DFT results

According to DFT (LDA), O substituting for N (next to 3 Ge and 1 Zn) in ZnGeN2 (R3m) (1 in 14) has a substitution energy E_sub of -0.96 eV.
At the DFT-PBEsol level, arsenic incorporated on the germanium sublattice (As(Ge)) in GeSi₂Sn (P-4m2, no. 115) (1/8 substitution) shows a substitution energy E_sub of 0.63 eV.